Relaxed structures from a DFT study of CH3O adsorbed on Rh(111) precovered with 1.3 acac per nm²

They can include metastable forms and reference structures, such as a clean host or a free molecule. Learned potentials proposed many of the starting structures, and made any amorphous part.

A slab (C11H17O5Rh100), relaxed in rev-vdW-DF2 with the first 50 atoms held:
133
Lattice="13.4753 0 0 -6.7377 11.67 0 0 0 25" pbc="T T F"
Rh 0 1.556 6
Rh 2.695 1.556 6
Rh 5.39 1.556 6
Rh 8.085 1.556 6
Rh 10.78 1.556 6
Rh -1.347 3.89 6
Rh 1.348 3.89 6
Rh 4.043 3.89 6
Rh 6.738 3.89 6
Rh 9.433 3.89 6
Rh -2.695 6.224 6
Rh 0 6.224 6
Rh 2.695 6.224 6
Rh 5.39 6.224 6
Rh 8.085 6.224 6
Rh -4.043 8.558 6
Rh -1.347 8.558 6
Rh 1.348 8.558 6
Rh 4.043 8.558 6
Rh 6.738 8.558 6
Rh -5.39 10.892 6
Rh -2.695 10.892 6
Rh 0 10.892 6
Rh 2.695 10.892 6
Rh 5.39 10.892 6
Rh 1.348 0.778 8.2
Rh 4.043 0.778 8.2
Rh 6.738 0.778 8.2
Rh 9.433 0.778 8.2
Rh 12.128 0.778 8.2
Rh 0 3.112 8.2
Rh 2.695 3.112 8.2
Rh 5.39 3.112 8.2
Rh 8.085 3.112 8.2
Rh 10.78 3.112 8.2
Rh -1.347 5.446 8.2
Rh 1.348 5.446 8.2
Rh 4.043 5.446 8.2
Rh 6.738 5.446 8.2
Rh 9.433 5.446 8.2
Rh -2.695 7.78 8.2
Rh 0 7.78 8.2
Rh 2.695 7.78 8.2
Rh 5.39 7.78 8.2
Rh 8.085 7.78 8.2
Rh -4.043 10.114 8.2
Rh -1.347 10.114 8.2
Rh 1.348 10.114 8.2
Rh 4.043 10.114 8.2
Rh 6.738 10.114 8.2
Rh 8.084 0.003 10.347
Rh 1.341 2.333 10.347
Rh 4.046 2.334 10.35
Rh -1.353 6.996 10.348
Rh -0.002 9.338 10.348
Rh 2.701 9.336 10.347
Rh -4.038 11.665 10.349
Rh 6.742 2.338 10.351
Rh 9.436 2.339 10.37
Rh 12.106 2.313 10.368
Rh -0.003 4.668 10.354
Rh 2.691 4.677 10.353
Rh 5.399 4.675 10.354
Rh 8.107 4.668 10.421
Rh 10.782 4.659 10.357
Rh 1.316 7.012 10.44
Rh 4.041 7.004 10.354
Rh 6.752 7.003 10.378
Rh 9.428 6.974 10.397
Rh -2.7 9.329 10.354
Rh 5.414 9.32 10.389
Rh 8.087 9.327 10.356
Rh -1.356 11.645 10.439
Rh -6.725 11.653 10.387
Rh 4.031 11.667 10.427
Rh 0.014 1.58 12.513
Rh 2.7 1.615 12.51
Rh 5.385 1.584 12.529
Rh 8.054 1.583 12.507
Rh -1.317 3.873 12.544
Rh 1.37 3.892 12.513
Rh 4.047 3.904 12.528
Rh 6.711 3.887 12.525
Rh 2.69 6.222 12.532
Rh 5.359 6.212 12.517
Rh -2.672 6.289 12.536
Rh 4.064 8.54 12.522
Rh -4.033 8.569 12.533
Rh -1.345 8.586 12.501
Rh 5.402 10.884 12.524
Rh 10.789 1.548 12.609
Rh -0.014 6.232 12.616
Rh 8.091 6.226 12.584
Rh 1.361 8.54 12.564
Rh -2.716 10.918 12.61
Rh -0.037 10.922 12.573
Rh 2.718 10.898 12.552
Rh -5.388 10.974 12.559
Rh 9.45 3.883 12.695
Rh 6.748 8.566 12.731
O 1.36 10.13 14.008
O -1.459 5.91 14.267
O -4.168 10.598 14.26
C -1.683 4.555 14.492
C -4.36 9.237 14.49
O 10.473 1.863 14.612
C 10.331 4.279 14.634
O 7.891 6.523 14.613
C 7.662 8.925 14.665
C 9.77 2.968 14.804
C 7.146 7.596 14.827
H 9.744 5.107 15.055
H 7.079 9.733 15.127
H 7.884 1.985 15.181
H 0.307 4.174 15.243
H 5.319 6.513 15.21
H -2.345 8.897 15.191
C 1.42 10.125 15.435
C -0.738 3.947 15.505
C -3.38 8.666 15.491
C 8.495 2.806 15.595
H -0.873 2.859 15.555
H 7.9 3.729 15.602
C 5.888 7.362 15.626
H -3.491 7.577 15.569
H 5.244 8.251 15.652
H 2.294 9.537 15.757
H 0.499 9.671 15.832
H 1.518 11.161 15.796
H -0.949 4.382 16.5
H -3.566 9.123 16.48
H 8.759 2.537 16.633
H 6.178 7.094 16.658

A slab (C11H17O5Rh100), relaxed in rev-vdW-DF2 with the first 50 atoms held:
133
Lattice="13.4753 0 0 -6.7377 11.67 0 0 0 25" pbc="T T F"
Rh 0 1.556 6
Rh 2.695 1.556 6
Rh 5.39 1.556 6
Rh 8.085 1.556 6
Rh 10.78 1.556 6
Rh -1.347 3.89 6
Rh 1.348 3.89 6
Rh 4.043 3.89 6
Rh 6.738 3.89 6
Rh 9.433 3.89 6
Rh -2.695 6.224 6
Rh 0 6.224 6
Rh 2.695 6.224 6
Rh 5.39 6.224 6
Rh 8.085 6.224 6
Rh -4.043 8.558 6
Rh -1.347 8.558 6
Rh 1.348 8.558 6
Rh 4.043 8.558 6
Rh 6.738 8.558 6
Rh -5.39 10.892 6
Rh -2.695 10.892 6
Rh 0 10.892 6
Rh 2.695 10.892 6
Rh 5.39 10.892 6
Rh 1.348 0.778 8.2
Rh 4.043 0.778 8.2
Rh 6.738 0.778 8.2
Rh 9.433 0.778 8.2
Rh 12.128 0.778 8.2
Rh 0 3.112 8.2
Rh 2.695 3.112 8.2
Rh 5.39 3.112 8.2
Rh 8.085 3.112 8.2
Rh 10.78 3.112 8.2
Rh -1.347 5.446 8.2
Rh 1.348 5.446 8.2
Rh 4.043 5.446 8.2
Rh 6.738 5.446 8.2
Rh 9.433 5.446 8.2
Rh -2.695 7.78 8.2
Rh 0 7.78 8.2
Rh 2.695 7.78 8.2
Rh 5.39 7.78 8.2
Rh 8.085 7.78 8.2
Rh -4.043 10.114 8.2
Rh -1.347 10.114 8.2
Rh 1.348 10.114 8.2
Rh 4.043 10.114 8.2
Rh 6.738 10.114 8.2
Rh 4.044 2.337 10.347
Rh 6.745 2.333 10.349
Rh -1.352 6.996 10.346
Rh 2.697 9.335 10.345
Rh 10.79 0.012 10.376
Rh 1.34 2.328 10.351
Rh 9.436 2.34 10.369
Rh 12.113 2.321 10.365
Rh -0.003 4.662 10.351
Rh 2.695 4.676 10.353
Rh 5.4 4.679 10.355
Rh 8.109 4.666 10.416
Rh 10.783 4.66 10.358
Rh 1.318 6.987 10.398
Rh 4.041 7.032 10.397
Rh 6.753 7 10.379
Rh 9.432 6.975 10.393
Rh -2.7 9.33 10.353
Rh -0.002 9.338 10.351
Rh 5.414 9.32 10.384
Rh 8.088 9.326 10.359
Rh 6.731 11.639 10.424
Rh -4.049 11.664 10.351
Rh -1.374 11.657 10.398
Rh 1.367 11.661 10.39
Rh 8.051 1.55 12.514
Rh 0.016 1.583 12.518
Rh 2.71 1.614 12.512
Rh 5.385 1.58 12.523
Rh -1.311 3.88 12.543
Rh 1.373 3.896 12.516
Rh 4.05 3.897 12.526
Rh 6.717 3.879 12.527
Rh 2.682 6.222 12.532
Rh 5.361 6.207 12.52
Rh -2.664 6.295 12.532
Rh -4.021 8.568 12.532
Rh -1.321 8.606 12.505
Rh 1.325 8.559 12.525
Rh -0.008 10.9 12.53
Rh 2.654 10.897 12.545
Rh 10.787 1.581 12.584
Rh -0.009 6.232 12.613
Rh 8.102 6.217 12.572
Rh 4.035 8.525 12.565
Rh -2.713 10.918 12.609
Rh 5.422 10.903 12.56
Rh -5.384 10.97 12.563
Rh 9.447 3.881 12.698
Rh 6.772 8.543 12.722
O 4 10.183 14.012
O -1.458 5.926 14.261
O -4.186 10.584 14.267
C -1.675 4.571 14.49
C -4.36 9.224 14.496
O 10.53 1.877 14.6
C 10.341 4.284 14.635
O 7.97 6.493 14.604
C 7.666 8.881 14.667
C 9.8 2.966 14.799
C 7.192 7.537 14.83
H 9.747 5.106 15.056
H 7.067 9.675 15.136
H 7.951 1.921 15.196
H 0.318 4.212 15.243
H 5.434 6.35 15.204
H -2.339 8.929 15.203
C 3.863 10.415 15.419
C -0.724 3.974 15.505
C -3.369 8.666 15.493
C 8.532 2.77 15.593
H -0.847 2.885 15.556
H 7.907 3.674 15.592
C 5.945 7.234 15.621
H -3.452 7.574 15.561
H 5.243 8.074 15.646
H 3.656 11.482 15.583
H 3.036 9.796 15.803
H 4.802 10.142 15.927
H -0.941 4.408 16.499
H -3.571 9.108 16.487
H 8.808 2.526 16.635
H 6.247 6.984 16.654

A slab (C11H17O5Rh100), relaxed in rev-vdW-DF2 with the first 50 atoms held:
133
Lattice="13.4753 0 0 -6.7377 11.67 0 0 0 25" pbc="T T F"
Rh 0 1.556 6
Rh 2.695 1.556 6
Rh 5.39 1.556 6
Rh 8.085 1.556 6
Rh 10.78 1.556 6
Rh -1.347 3.89 6
Rh 1.348 3.89 6
Rh 4.043 3.89 6
Rh 6.738 3.89 6
Rh 9.433 3.89 6
Rh -2.695 6.224 6
Rh 0 6.224 6
Rh 2.695 6.224 6
Rh 5.39 6.224 6
Rh 8.085 6.224 6
Rh -4.043 8.558 6
Rh -1.347 8.558 6
Rh 1.348 8.558 6
Rh 4.043 8.558 6
Rh 6.738 8.558 6
Rh -5.39 10.892 6
Rh -2.695 10.892 6
Rh 0 10.892 6
Rh 2.695 10.892 6
Rh 5.39 10.892 6
Rh 1.348 0.778 8.2
Rh 4.043 0.778 8.2
Rh 6.738 0.778 8.2
Rh 9.433 0.778 8.2
Rh 12.128 0.778 8.2
Rh 0 3.112 8.2
Rh 2.695 3.112 8.2
Rh 5.39 3.112 8.2
Rh 8.085 3.112 8.2
Rh 10.78 3.112 8.2
Rh -1.347 5.446 8.2
Rh 1.348 5.446 8.2
Rh 4.043 5.446 8.2
Rh 6.738 5.446 8.2
Rh 9.433 5.446 8.2
Rh -2.695 7.78 8.2
Rh 0 7.78 8.2
Rh 2.695 7.78 8.2
Rh 5.39 7.78 8.2
Rh 8.085 7.78 8.2
Rh -4.043 10.114 8.2
Rh -1.347 10.114 8.2
Rh 1.348 10.114 8.2
Rh 4.043 10.114 8.2
Rh 6.738 10.114 8.2
Rh 1.342 2.333 10.348
Rh 4.045 2.336 10.341
Rh 6.742 2.338 10.348
Rh 5.404 4.676 10.35
Rh -1.353 6.996 10.344
Rh -4.042 11.665 10.347
Rh 5.36 0.011 10.44
Rh 8.084 0.004 10.355
Rh 10.79 0.01 10.389
Rh 9.436 2.34 10.372
Rh 12.111 2.32 10.364
Rh 0 4.663 10.35
Rh 2.717 4.662 10.392
Rh 10.779 4.659 10.358
Rh 1.32 6.986 10.397
Rh 4.044 7.004 10.354
Rh 6.752 7.003 10.378
Rh 9.426 6.969 10.399
Rh -2.697 9.333 10.355
Rh -0.003 9.343 10.351
Rh 2.701 9.338 10.353
Rh 5.414 9.321 10.39
Rh 8.089 9.325 10.356
Rh -6.722 11.652 10.389
Rh 8.09 4.655 10.459
Rh 8.085 1.528 12.511
Rh 0.006 1.578 12.514
Rh 2.671 1.592 12.502
Rh -1.311 3.88 12.541
Rh 1.365 3.897 12.515
Rh 2.684 6.235 12.528
Rh -2.663 6.299 12.534
Rh 5.357 6.256 12.513
Rh -4.029 8.568 12.536
Rh -1.314 8.601 12.504
Rh 1.361 8.58 12.531
Rh 4.029 8.567 12.527
Rh 0.001 10.896 12.534
Rh 2.687 10.877 12.527
Rh 5.396 10.887 12.521
Rh 5.383 1.545 12.563
Rh 10.796 1.544 12.598
Rh 4.02 3.922 12.555
Rh 6.751 3.901 12.558
Rh -0.012 6.244 12.608
Rh 8.096 6.229 12.591
Rh -2.718 10.912 12.611
Rh -5.39 10.967 12.558
Rh 9.46 3.881 12.699
Rh 6.746 8.57 12.731
O 5.306 3.1 14.031
O -1.451 5.929 14.26
O -4.167 10.592 14.265
C -1.658 4.573 14.489
C -4.364 9.232 14.495
O 10.57 1.867 14.608
C 10.361 4.274 14.636
O 7.859 6.523 14.614
C 7.655 8.93 14.665
C 9.839 2.949 14.808
C 7.125 7.606 14.823
H 9.76 5.088 15.064
H 7.077 9.742 15.125
H 7.997 1.898 15.173
H 0.34 4.23 15.232
H 5.272 6.562 15.183
H -2.352 8.888 15.209
C 5.033 3.026 15.432
C -0.699 3.983 15.5
C -3.39 8.654 15.497
H 4.017 2.629 15.584
C 8.571 2.742 15.595
H -0.815 2.893 15.553
H 7.951 3.648 15.608
C 5.861 7.387 15.618
H -3.503 7.565 15.567
H 5.234 8.287 15.659
H 5.763 2.357 15.912
H 5.108 4.035 15.867
H -0.914 4.417 16.494
H -3.584 9.103 16.488
H 8.843 2.47 16.631
H 6.143 7.094 16.645

A slab (C11H17O5Rh100), relaxed in rev-vdW-DF2 with the first 50 atoms held:
133
Lattice="13.4753 0 0 -6.7377 11.67 0 0 0 25" pbc="T T F"
Rh 0 1.556 6
Rh 2.695 1.556 6
Rh 5.39 1.556 6
Rh 8.085 1.556 6
Rh 10.78 1.556 6
Rh -1.347 3.89 6
Rh 1.348 3.89 6
Rh 4.043 3.89 6
Rh 6.738 3.89 6
Rh 9.433 3.89 6
Rh -2.695 6.224 6
Rh 0 6.224 6
Rh 2.695 6.224 6
Rh 5.39 6.224 6
Rh 8.085 6.224 6
Rh -4.043 8.558 6
Rh -1.347 8.558 6
Rh 1.348 8.558 6
Rh 4.043 8.558 6
Rh 6.738 8.558 6
Rh -5.39 10.892 6
Rh -2.695 10.892 6
Rh 0 10.892 6
Rh 2.695 10.892 6
Rh 5.39 10.892 6
Rh 1.348 0.778 8.2
Rh 4.043 0.778 8.2
Rh 6.738 0.778 8.2
Rh 9.433 0.778 8.2
Rh 12.128 0.778 8.2
Rh 0 3.112 8.2
Rh 2.695 3.112 8.2
Rh 5.39 3.112 8.2
Rh 8.085 3.112 8.2
Rh 10.78 3.112 8.2
Rh -1.347 5.446 8.2
Rh 1.348 5.446 8.2
Rh 4.043 5.446 8.2
Rh 6.738 5.446 8.2
Rh 9.433 5.446 8.2
Rh -2.695 7.78 8.2
Rh 0 7.78 8.2
Rh 2.695 7.78 8.2
Rh 5.39 7.78 8.2
Rh 8.085 7.78 8.2
Rh -4.043 10.114 8.2
Rh -1.347 10.114 8.2
Rh 1.348 10.114 8.2
Rh 4.043 10.114 8.2
Rh 6.738 10.114 8.2
Rh 2.7 0.001 10.342
Rh 9.43 2.33 10.348
Rh -2.696 4.673 10.348
Rh 8.076 4.669 10.349
Rh 5.386 9.331 10.349
Rh 1.354 2.333 10.362
Rh 4.032 2.333 10.426
Rh 6.749 2.318 10.384
Rh 12.101 2.32 10.391
Rh 5.366 4.648 10.371
Rh 0.004 4.671 10.351
Rh 2.698 4.672 10.371
Rh -4.049 7.012 10.35
Rh -1.338 7.009 10.353
Rh 1.371 7.001 10.421
Rh 4.045 6.994 10.358
Rh 6.733 7.004 10.356
Rh -2.696 9.339 10.353
Rh 0.015 9.337 10.377
Rh 2.692 9.308 10.397
Rh 8.054 9.346 10.439
Rh -6.733 11.667 10.36
Rh -1.324 11.654 10.385
Rh 1.35 11.66 10.356
Rh 4.039 11.663 10.354
Rh -0.048 1.592 12.508
Rh 5.41 1.555 12.52
Rh -1.357 3.917 12.522
Rh 1.313 3.893 12.511
Rh 6.747 3.913 12.514
Rh 9.439 3.949 12.51
Rh -2.691 6.239 12.526
Rh -0.022 6.213 12.524
Rh 5.419 6.21 12.544
Rh 8.107 6.229 12.514
Rh -4.046 8.547 12.528
Rh -1.374 8.541 12.515
Rh 4.067 8.628 12.537
Rh -2.664 10.868 12.507
Rh 2.711 10.904 12.533
Rh 5.41 10.935 12.507
Rh 2.693 1.528 12.587
Rh 8.086 1.639 12.557
Rh 10.755 1.585 12.607
Rh 4.042 3.875 12.611
Rh 1.355 8.56 12.584
Rh 6.725 8.578 12.619
Rh -5.357 10.914 12.598
Rh 2.709 6.214 12.695
Rh 0.014 10.9 12.727
O 2.139 0.343 14.236
O 9.306 1.262 14.258
O 5.274 8.247 14.267
C 5.053 6.892 14.492
C 2.377 11.572 14.491
O 3.753 4.197 14.616
C 3.592 6.61 14.633
O 1.149 8.858 14.61
C 0.923 11.26 14.661
C 3.041 5.295 14.809
C 0.404 9.932 14.822
H 0.401 1.346 14.889
H 7.077 0.399 15.122
H 3.002 7.436 15.055
H 1.172 4.288 15.197
H 7.045 6.52 15.242
H -1.422 8.846 15.2
H 4.391 11.236 15.2
C 1.317 0.847 15.282
C 6.001 6.288 15.504
C 3.356 11.002 15.494
C 1.769 5.123 15.601
H 5.871 5.199 15.554
H 1.161 6.038 15.603
C -0.859 9.701 15.613
H 3.245 9.913 15.57
H -1.508 10.587 15.628
H 1.008 0.009 15.928
H 1.895 1.583 15.865
H 5.788 6.721 16.499
H 3.164 11.457 16.483
H 2.039 4.867 16.641
H -0.577 9.442 16.649
